{"formula": "VSnS4", "sg": "Imma", "case": "(110) surface, 4.9 Å film", "xc": "PBEsol", "remark": "doubtful", "spin polarisation near the Fermi level [%]": 10.51}
{"formula": "Gd₄PdGa₁₂", "sg": "Im3̄m", "case": "Sn_Ga center (9-fold site), 1 out of 24", "xc": "r2SCAN", "remark": "doubtful", "spin polarisation near the Fermi level [%]": -6.46, "net spin moment of the cell [μB]": 56.13}
{"formula": "Ba2TiTaO6", "sg": "Fm-3m", "case": "Mo substituting for Ta, 1 in 4", "xc": "LDA", "remark": "doubtful", "spin polarisation near the Fermi level [%]": 0.91, "net spin moment of the cell [μB]": 1.083}
{"formula": "Co₅Ni₂Al₇", "sg": "P1̄", "case": "V_Ni× center, supercell of 28 atoms", "xc": "PBEsol", "spin polarisation near the Fermi level [%]": 0.18}
{"formula": "L21 Rh₂NiSn", "case": "Co_Rh center, 1 out of 16", "xc": "PBEsol", "remark": "doubtful: the average over energy may be far from the value at the Fermi level itself, and can even change the other way", "spin polarisation near the Fermi level [%]": -45.14}
{"formula": "cubic SrNiO₃", "case": "V_Sr× center, supercell of 40 atoms", "xc": "r2SCAN", "remark": "doubtful", "spin polarisation near the Fermi level [%]": -39.22}
{"formula": "YbFe₄Ge₂", "sg": "P4₂/mnm", "case": "(100) surface, 10.6 Å thick film", "xc": "PBEsol", "remark": "doubtful", "spin polarisation near the Fermi level [%]": -34.79}
{"formula": "HgIrCl₆", "sg": "C2", "case": "two-dimensional structure, 2L", "xc": "r2SCAN+D3(BJ)", "spin polarisation near the Fermi level [%]": -85.04, "largest spin moment on one atom [μB]": 0.567}
{"formula": "MnAu3", "sg": "P63/mmc", "case": "(0001) surface, 11.7 Å film", "xc": "HSE06", "remark": "not the ground state; doubtful", "spin polarisation near the Fermi level [%]": -32.63}
{"formula": "TaCoAl2", "sg": "P4/mmm", "case": "(110) surface, 6.0 Å film", "xc": "PBEsol", "remark": "doubtful", "spin polarisation near the Fermi level [%]": -3.73}
{"formula": "UFe₃B₂", "sg": "P6/mmm", "case": "V_U× center, supercell of 36 atoms", "xc": "PBEsol", "spin polarisation near the Fermi level [%]": 16.95}
{"formula": "Eu2Ag2PAs", "sg": "P-6m2", "case": "neutral P-on-As antisite, 24-atom cell", "xc": "PBEsol", "spin polarisation near the Fermi level [%]": 97.47, "net spin moment of the cell [μB]": 55.98, "largest spin moment on one atom [μB]": 6.576}
{"formula": "Fe₂Ga₂S₅", "sg": "P6₃/mmc", "case": "two-dimensional structure, 1 layer thick", "xc": "rVV10", "remark": "not the ground state", "spin polarisation near the Fermi level [%]": -58.68, "largest spin moment on one atom [μB]": 2.986}
{"formula": "FePt2Ga", "sg": "I4/mmm", "case": "(100) surface, 5.8 Å film", "xc": "r2SCAN", "remark": "doubtful: the run may have ended in a false, metastable or unconverged electronic or spin state", "spin polarisation near the Fermi level [%]": -53.79, "largest spin moment on one atom [μB]": 3.483}
{"formula": "CoCu₂", "sg": "P6̄m2", "case": "(112̄0) surface, 4.9 Å thick film", "xc": "r2SCAN", "remark": "doubtful", "spin polarisation near the Fermi level [%]": -16.93}
{"formula": "MnPt₃", "sg": "P6₃/mmc", "case": "(0001) surface, 4.5 Å thick film", "xc": "GAM", "remark": "doubtful", "spin polarisation near the Fermi level [%]": -4.72}
{"formula": "FeZn2", "sg": "Cmcm", "case": "(001) surface, 6.3 Å film", "xc": "PBEsol", "remark": "doubtful", "spin polarisation near the Fermi level [%]": -42.73}
{"formula": "V₂Se₃", "sg": "Cm", "case": "(010) surface, 5.2 Å thick film", "xc": "r2SCAN", "spin polarisation near the Fermi level [%]": 26.62, "largest spin moment on one atom [μB]": 2.098}
{"formula": "LaCoNi", "sg": "P6̄m2", "case": "Nᵢ× center, supercell of 24 atoms", "xc": "HSE06", "spin polarisation near the Fermi level [%]": -21.06, "net spin moment of the cell [μB]": 13.37, "largest spin moment on one atom [μB]": 2.008}
{"formula": "Mg₈MnNi₁₅", "sg": "R3̄m", "xc": "PBEsol", "remark": "doubtful", "spin polarisation near the Fermi level [%]": 1.71}
{"formula": "Sr₂GdO₄", "sg": "Pbam", "xc": "PBEsol", "remark": "doubtful: differences from other cells or methods may come from unequal k-meshes, smearings or other settings", "spin polarisation near the Fermi level [%]": 93.73}
{"formula": "Li₃NdBi₂", "sg": "P3̄m1", "case": "(101̄0) surface, 4.0 Å thick film", "xc": "rMS-RPBEl", "remark": "doubtful", "spin polarisation near the Fermi level [%]": 79.76}
{"formula": "Cu₂Ti₃CrS₈", "sg": "R3̄m", "case": "N_S center (next to 1 Cu and 3 Ti), 1 out of 16", "xc": "PBEsol", "remark": "not the ground state; doubtful", "spin polarisation near the Fermi level [%]": -14.25, "net spin moment of the cell [μB]": 5.161}
{"formula": "VTe₅", "sg": "Cmcm", "xc": "rVV10", "remark": "doubtful", "spin polarisation near the Fermi level [%]": 42.84}
{"formula": "FeCo₆Ni₂", "sg": "Immm", "case": "(110) surface, 9.3 Å thick film", "xc": "r2SCAN", "remark": "doubtful", "spin polarisation near the Fermi level [%]": -63.18}
{"formula": "AgMnSe₂", "sg": "P3̄m1", "case": "(112̄0) surface, 3.8 Å thick film", "xc": "PBEsol", "spin polarisation near the Fermi level [%]": 99.15, "largest spin moment on one atom [μB]": 3.662}
{"formula": "MgY2Se3", "case": "(001) film, about 9 Å thick (on the ordered crystal's own axes), with Dy for the outermost Y", "xc": "PBEsol", "spin polarisation near the Fermi level [%]": -86.01, "largest spin moment on one atom [μB]": 4.436}
{"formula": "Ir₃Co", "sg": "I4/mmm", "case": "(100) surface, 5.6 Å thick film", "xc": "HSE06", "spin polarisation near the Fermi level [%]": -4.03, "largest spin moment on one atom [μB]": 2.376}
{"formula": "ScMn₂Al₅", "sg": "I4/mmm", "case": "(100) surface, 5.9 Å thick film", "xc": "r2SCAN", "remark": "doubtful", "spin polarisation near the Fermi level [%]": -4.02}
{"formula": "Cs2NaVI6", "sg": "P-3m1", "case": "neutral Na interstitial, 30-atom cell", "xc": "r2SCAN+D3(BJ)-ATM", "spin polarisation near the Fermi level [%]": 99.61, "net spin moment of the cell [μB]": 7, "largest spin moment on one atom [μB]": 2.406}
{"formula": "Co3AgCu2", "sg": "P3m1", "case": "(11-20) surface, 3.8 Å film", "xc": "optB88-vdW", "remark": "doubtful", "spin polarisation near the Fermi level [%]": -62.60}
{"formula": "MgPt2Ni", "sg": "I4/mmm", "case": "(100) surface, 7.8 Å film", "xc": "r2SCAN+rVV10", "remark": "doubtful", "spin polarisation near the Fermi level [%]": -42.95}